Computed values

According to HISS, oxygen interstitial close to the amorphous ZrO2/amorphous Al2O3 interface (5.3 Å into amorphous ZrO2 from interface 1, bonded to 1 O + 2 Zr at charge +2 and to 3 Zr at charge -2) (remark: one site in one model; not converged with the cell's size; its depth differs with its charge; the same calculation in HSE06 missed its lab check) has an ε(0/-2) − E_VBM, a-ZrO2 of 2.24 eV.